Computed values

Q: What does HSE06 ΔSCF on r²SCAN geometries give for Ta on Ga's site in β-Ga2O3 (C2/m) (charge +2, on the Ga site with 6 O at 1.94 to 2.07 Å, atom: Ga with 6 O at 1.90 to 2.18 Å, 3.1 Å from the defect) (remark: such values missed their lab check, which had only other elements)?
A: The core-level Ga 2p binding-energy shift (relative to the same site in the perfect crystal) is 0.98 eV and the core-level Ga 2p binding-energy shift (relative to the mean over Ga's sites in the perfect crystal) is 0.94 eV.

Q: What does HSE06 ΔSCF on r²SCAN geometries give for a Ga atom (neighbours O at 1.76, 1.86, 1.90 and 2.13 Å; nearest metal Zn at 2.76 Å; 2.57 Å from the defect) at an O vacancy (charge +2; the missing O was bonded to 1 In and 2 Ga; nearest metals In at 2.1 Å, Ga at 2.6 Å, Ga at 2.6 Å, In at 3.3 Å and Zn at 3.4 Å) in amorphous InGaZnO4 of low density (5.53 g/cm³) (remark: not checked against measurements; a learned potential made the glass; without the cell's charged background, about 0.2 eV higher per unit of positive charge)?
A: The core-level Ga 2p binding-energy shift (relative to its element's mean in the defect-free film) is 0.88 eV.

Q: What does r²SCAN ΔSCF give for a Ga atom (with a share of the trapped electrons; neighbours O at 1.84, 1.86 and 1.99 Å; nearest metal Ga at 2.47 Å; 1.64 Å from the defect) at an O vacancy (charge 0; the missing O was bonded to 3 Ga; nearest metals Ga at 1.6 Å, Ga at 1.6 Å, Ga at 2.4 Å, Ga at 3.2 Å and Zn at 3.4 Å) in amorphous In-Ga-Zn oxide (In:Ga:Zn = 1:2:1) (remark: not checked against measurements; a learned potential made the glass)?
A: The core-level Ga 2p binding-energy shift (relative to its element's mean in the defect-free film) is -0.52 eV.

Task: estimate the LAK ΔSCF on r²SCAN geometries result for a Ga atom (neighbours O at 1.83, 1.84, 1.87 and 1.90 Å; nearest metal Ga at 2.87 Å; 2.75 Å from the defect) at interstitial H (charge +1; as a hydroxyl; nearest metals Ga at 2.5 Å, In at 2.7 Å, Ga at 2.8 Å, In at 3.1 Å and Ga at 3.2 Å) in amorphous InGaZnO_x (In/Ga/Zn molar ratio 1/4/1) (remark: not checked against measurements; a learned potential made the glass; without the cell's charged background, about 0.2 eV higher per unit of positive charge).
Answer: core-level Ga 2p binding-energy shift (relative to its element's mean in the defect-free film) 0.11 eV

Task: estimate the HSE06 ΔSCF on r²SCAN geometries result for a Ga atom (with a share of the trapped electrons; neighbours O at 1.84, 1.88 and 1.91 Å; nearest metal In at 2.86 Å; 1.61 Å from the defect) at an O vacancy holding one H (charge -1; as H on metal; the missing O was bonded to 3 In; nearest metals Ga at 1.6 Å, In at 2.1 Å, In at 2.1 Å, In at 2.2 Å and In at 3.9 Å) in amorphous InGaZnO_x (In/Ga/Zn molar ratio 10/1/1) (remark: not checked against measurements; a learned potential made the glass; it may ionize in a larger cell; metals trap two of the electrons, and in HSE06 such forms are almost never as stable as charge +1; without the cell's charged background, about 0.2 eV higher per unit of positive charge).
Answer: core-level Ga 2p binding-energy shift (relative to its element's mean in the defect-free film) -0.39 eV

Q: What does HSE06 ΔSCF on r²SCAN geometries give for a Ga atom (with a share of the trapped electrons; neighbours O at 1.84, 1.89 and 1.98 Å; nearest metal Zn at 2.45 Å; 2.1 Å from the defect) at an O vacancy (charge 0; the missing O was bonded to 1 In, 1 Ga and 2 Zn; nearest metals Zn at 1.8 Å, Ga at 2.1 Å, In at 2.5 Å, Zn at 2.6 Å and Zn at 2.9 Å) in amorphous InGaZnO_x (In/Ga/Zn molar ratio 1/1/2) (remark: not checked against measurements; a learned potential made the glass)?
A: The core-level Ga 2p binding-energy shift (relative to its element's mean in the defect-free film) is -0.85 eV.

Task: estimate the PBEsol ΔSCF on HSE06 geometries result for a Ga atom (bonded to 4 O at 1.86 to 1.93 Å and 1 F at 1.91 Å; bonded to the added F; 0.8 Å into the amorphous InGaZnO4 from the interface) at an O vacancy with added F (charge +1; 2.3 Å into the amorphous InGaZnO4 from the interface) in a stack of amorphous Al2O3 on amorphous InGaZnO4 (remark: atoms' shifts narrowly missed their lab check; one small model of the interface).
Answer: core-level Ga 2p binding-energy shift (relative to the mean line inside the amorphous InGaZnO4 without the defect) 0.46 eV, initial-state part of the Ga 2p shift (relative to the mean line inside the amorphous InGaZnO4 without the defect) 0.09 eV and final-state (screening) part of the Ga 2p shift (relative to the mean line inside the amorphous InGaZnO4 without the defect) 0.37 eV

Q: What does r²SCAN ΔSCF on HSE06 geometries give for a Ga atom (bonded to 4 O at 1.81 to 1.88 Å; 0.7 Å into the amorphous InGaZnO4 from the interface) in a stack of all-amorphous SiO₂-on-InGaZnO₄ stack (remark: atoms' shifts narrowly missed their lab check; one small model of the interface)?
A: The core-level Ga 2p binding-energy shift (relative to the mean line inside the amorphous InGaZnO4) is 0.94 eV.

Task: estimate the r²SCAN ΔSCF on HSE06 geometries result for a Ga atom (bonded to 3 O at 1.85 to 1.98 Å and 1 Zn at 2.48 Å; 5.2 Å from the defect's centre; 1.1 Å into the amorphous In3GaZn2O8 from the interface) at an O vacancy with added H (charge +1; 0.4 Å into the amorphous HfO2 from the interface) in a stack of all-amorphous HfO₂-on-In₃GaZn₂O₈ stack (remark: atoms' shifts narrowly missed their lab check; one small model of the interface; atoms move off their sites; the passivant doesn't stay bonded at the defect).
Answer: core-level Ga 2p binding-energy shift (relative to the mean line inside the amorphous In3GaZn2O8 without the defect) -0.14 eV

Task: estimate the r²SCAN ΔSCF result for N on As's site next to Si on As's site in zinc-blende GaAs (F-43m) (charge -1, atom: Ga with 1 N at 2.10 Å, 1 Si at 2.42 Å and 2 As at 2.54 Å, 2.1 Å from the defect) (remark: such values missed their lab check, which had only other elements; one k-point can split like atoms by about 0.3 eV).
Answer: core-level Ga 2p binding-energy shift (relative to the perfect crystal) -0.29 eV, initial-state part of the Ga 2p shift (relative to the perfect crystal) -0.38 eV and final-state (screening) part of the Ga 2p shift (relative to the perfect crystal) 0.09 eV

Q: What does PBEsol ΔSCF on r²SCAN geometries give for a nitrogen–gallium divacancy (V_N–V_Ga) in wurtzite GaN (P6₃mc) (charge 0, atom: Ga with 4 N at 1.86 to 2.00 Å, 3.1 Å from the defect) (remark: such values missed their lab check, which had only other elements)?
A: The core-level Ga 2p binding-energy shift (relative to the perfect crystal) is -0.61 eV.

Task: estimate the PBEsol ΔSCF on r²SCAN geometries result for a Ga-vacancy complex (V_Si–Ga_Si) in diamond cubic Si (charge +1, atom: Ga with 3 Si at 2.37 Å, part of the defect) (remark: such values missed their lab check, which had only other elements; one k-point can split like atoms by about 0.3 eV).
Answer: core-level Ga 2p binding-energy shift (relative to Ga on Si's site at charge -1) 1.22 eV

Task: estimate the HSE06 ΔSCF on r²SCAN geometries result for a Ga atom (neighbours O at 1.80, 1.84, 1.99 and 2.05 Å; H at 1.68 Å; nearest metal Ga at 2.79 Å; 1.68 Å from the defect) at an O vacancy holding one H (charge -1; as H on metal; the missing O was bonded to 4 Ga; nearest metals Ga at 1.7 Å, Ga at 2.0 Å, Ga at 2.2 Å, Ga at 2.2 Å and Ga at 3.3 Å) in a-In-Ga-O (cation ratio In:Ga = 1:2) (remark: not checked against measurements; a learned potential made the glass; it may ionize in a larger cell; metals trap two of the electrons, and in HSE06 such forms are almost never as stable as charge +1; without the cell's charged background, about 0.2 eV higher per unit of positive charge).
Answer: core-level Ga 2p binding-energy shift (relative to its element's mean in the defect-free film) 0.11 eV

Task: estimate the LAK ΔSCF on r²SCAN geometries result for a Ga atom (with a share of the trapped electrons; neighbours O at 1.86, 1.90 and 1.97 Å; nearest metal Zn at 2.46 Å; 3.35 Å from the defect) at interstitial H (charge -1; as a hydroxyl; nearest metals Ga at 2.3 Å, Zn at 2.8 Å, Ga at 3.0 Å, Ga at 3.1 Å and Ga at 3.1 Å) in a-Ga-Zn-O (cation ratio Ga:Zn = 5:1) (remark: not checked against measurements; a learned potential made the glass; metals trap two of the electrons, and in HSE06 such forms are almost never as stable as charge +1; without the cell's charged background, about 0.2 eV higher per unit of positive charge).
Answer: core-level Ga 2p binding-energy shift (relative to its element's mean in the defect-free film) -0.87 eV

Q: What does r²SCAN ΔSCF on HSE06 geometries give for a Ga atom (bonded to 4 O at 1.76 to 1.94 Å; at the interface) in a stack of β-Ga₂O₃(010) capped with amorphous SiO₂ (remark: atoms' shifts narrowly missed their lab check; one small model of the interface)?
A: The core-level Ga 2p binding-energy shift (relative to the mean line inside the β-Ga2O3) is 0.69 eV.

Task: estimate the r²SCAN ΔSCF on HSE06 geometries result for a Ga atom (bonded to 1 H at 1.78 Å and 4 N at 1.98 to 2.02 Å; bonded to the added H; 4.0 Å into the GaN from the interface at the N face (000-1) of GaN) at interstitial H (charge -1; 4.6 Å into the GaN from the interface at the N face (000-1) of GaN) in a stack of SiO₂ on the polar planes of GaN (remark: atoms' shifts narrowly missed their lab check; one small model of the interface).
Answer: core-level Ga 2p binding-energy shift (relative to the same atom without the defect) -0.74 eV

Task: estimate the r²SCAN ΔSCF result for a Ga atom (neighbours O at 1.85, 1.87, 1.89 and 2.08 Å; H at 1.76 Å; nearest metal In at 3.12 Å; 1.76 Å from the defect) at interstitial H (charge -1; as H on metal; nearest metals Ga at 1.8 Å, In at 2.1 Å, Zn at 2.6 Å, Zn at 2.7 Å and In at 3.0 Å) in amorphous InGaZnO_x (In/Ga/Zn molar ratio 2/1/1) (remark: not checked against measurements; a learned potential made the glass; usually not the lowest form at this charge; without the cell's charged background, about 0.2 eV higher per unit of positive charge).
Answer: core-level Ga 2p binding-energy shift (relative to its element's mean in the defect-free film) -0.23 eV

Q: What does r²SCAN ΔSCF on HSE06 geometries give for a Ga atom (bonded to 4 O at 1.79 to 1.89 Å; 2.5 Å from the defect's centre; 0.7 Å into the amorphous In3GaZn2O8 from the interface) at an O vacancy with added H (charge +3; 2.2 Å into the amorphous In3GaZn2O8 from the interface) in a stack of all-amorphous Al₂O₃-on-In₃GaZn₂O₈ stack (remark: atoms' shifts narrowly missed their lab check; one small model of the interface; includes a wider rearrangement of the stack; atoms move off their sites; the passivant doesn't stay bonded at the defect)?
A: The core-level Ga 2p binding-energy shift (relative to the mean line inside the amorphous In3GaZn2O8 without the defect) is 0.25 eV.

Task: estimate the r²SCAN ΔSCF result for a Ga atom (neighbours O at 1.82, 1.89, 1.92, 2.03 and 2.05 Å; nearest metal Zn at 2.86 Å) in amorphous In-Ga-Zn oxide (In:Ga:Zn = 1:3:6) (defect-free, quenched sample 4) (remark: not checked against measurements; a learned potential made the glass).
Answer: core-level Ga 2p binding-energy shift (relative to its element's mean in the defect-free film) -0.25 eV

Q: What does HSE06 ΔSCF on r²SCAN geometries give for a Ga atom (neighbours O at 1.81, 1.84 and 1.87 Å; H at 1.58 Å; nearest metal Zn at 2.93 Å; 1.58 Å from the defect) at interstitial H (charge -1; as H on metal; nearest metals Ga at 1.6 Å, Ga at 2.0 Å, Zn at 2.6 Å, Zn at 3.1 Å and In at 3.3 Å) in amorphous InGaZnO_x (In/Ga/Zn molar ratio 2/1/3) (remark: not checked against measurements; a learned potential made the glass; usually not the lowest form at this charge; without the cell's charged background, about 0.2 eV higher per unit of positive charge)?
A: The core-level Ga 2p binding-energy shift (relative to its element's mean in the defect-free film) is -0.27 eV.

Q: What does LAK ΔSCF on r²SCAN geometries give for a Ga atom (neighbours O at 1.87, 1.88, 1.90 and 1.98 Å; nearest metal Zn at 3.05 Å) in amorphous In-Ga-Zn oxide (In:Ga:Zn = 4:1:1) (defect-free, quenched sample 1) (remark: not checked against measurements; a learned potential made the glass)?
A: The core-level Ga 2p binding-energy shift (relative to its element's mean in the defect-free film) is 0.36 eV.

Q: What does HSE06 ΔSCF give for a Ga atom (bonded to 4 N at 1.94 to 1.96 Å; 3.4 Å from the defect's centre; 1.6 Å into the Al0.25Ga0.75N from the interface at the Ga face (0001) of GaN) at interstitial H (charge +1; 2.7 Å into the Al0.25Ga0.75N from the interface at the Ga face (0001) of GaN) in a stack of pseudomorphic Al0.25Ga0.75N on GaN(0001) (remark: atoms' shifts narrowly missed their lab check; one small model of the interface; the alloy is an ordered stand-in; includes this model's interface dipole)?
A: The core-level Ga 2p binding-energy shift (relative to the mean line inside the GaN without the defect) is 0.44 eV.

Q: What does r²SCAN ΔSCF give for a metal with a share of the trapped electrons at an O vacancy holding one H (charge -1; with two electrons trapped on metals) in amorphous InGaZnO_x (In/Ga/Zn molar ratio 3/1/1) (remark: not checked against measurements; a learned potential made the glass; without the cell's charged background, about 0.2 eV higher per unit of positive charge; most sites may ionize in a larger cell; some sites include a lasting rearrangement of the glass; most sites are probably less stable than at charge +1)?
A: The core-level Ga 2p binding-energy shift (relative to its element's mean in the defect-free film, mean over 5 sites where that is Ga) is -0.42 eV, the core-level Ga 2p binding-energy shift (relative to its element's mean in the defect-free film, lowest of 5 sites where that is Ga) is -0.83 eV, the core-level Ga 2p binding-energy shift (relative to its element's mean in the defect-free film, highest of 5 sites where that is Ga) is -0.05 eV, the core-level In 3d binding-energy shift (relative to its element's mean in the defect-free film, mean over 10 sites where that is In) is -0.47 eV, the core-level In 3d binding-energy shift (relative to its element's mean in the defect-free film, lowest of 10 sites where that is In) is -0.98 eV and the core-level In 3d binding-energy shift (relative to its element's mean in the defect-free film, highest of 10 sites where that is In) is -0.11 eV.

Task: estimate the PBEsol ΔSCF on HSE06 geometries result for a Ga atom (bonded to 3 O at 1.82 to 1.87 Å and 1 N at 1.97 Å; bonded to the added N; 6.7 Å into the amorphous InGa3Zn2O8 from the interface) at an O vacancy with added N (charge +1; 6.7 Å into the amorphous InGa3Zn2O8 from the interface) in a stack of amorphous HfO2 on amorphous InGa3Zn2O8 (remark: atoms' shifts narrowly missed their lab check; one small model of the interface; includes a wider rearrangement of the stack).
Answer: core-level Ga 2p binding-energy shift (relative to the same atom without the defect) 0.10 eV, initial-state part of the Ga 2p shift (relative to the same atom without the defect) 0.31 eV and final-state (screening) part of the Ga 2p shift (relative to the same atom without the defect) -0.21 eV